First-principles data

According to HSE06 on r²SCAN geometries, an O atom (bonded to 2 In and 2 Zn; 2.71 Å from the defect) at an O vacancy holding two H (charge 0; as two H on metals; the missing O was bonded to 3 In and 1 Ga; nearest metals Ga at 1.9 Å, In at 2.3 Å, In at 2.3 Å, In at 2.4 Å and In at 3.5 Å) in amorphous In-Ga-Zn oxide (In:Ga:Zn = 5:1:3) (remark: such values missed their lab check; a learned potential made the glass) has a ¹⁷O quadrupolar coupling constant C_Q of 2.88 MHz.

According to RPBE//rev-vdW-DF2, surface-bound NH$_{3}$ on the (110) facet of tungsten (supercell area of 1.14 nm²) (remark: at best metastable in rev-vdW-DF2; the program warned about an electronic state) has an average E$_{ads}$ at 8.8 adsorbates/nm², negative for exothermic adsorption of 0.01 eV.